Calculated properties

r2SCAN-D4/SMD//B3LYP-D4 gives the aqueous cleavage of the Ge-S bond of Ge(OH)3-SGeH3 (a cluster model of sulfur-passivated germanium) by HF with H3O⁺ (explicit solvation by 3 extra waters, 1 molar etchant in preassociated form, associative channel) (remark: this method missed its lab check; in ωB97M-V/SMD it lies below a neighboring minimum, so is no barrier from that side) a Gibbs energy of the first transition state relative to the separated reactants (Ge-F forms and H transfer, 25 °C) of 36.0 kJ/mol and a Gibbs energy of the third transition state relative to the separated reactants (Ge-S breaks, 25 °C) of 51.7 kJ/mol.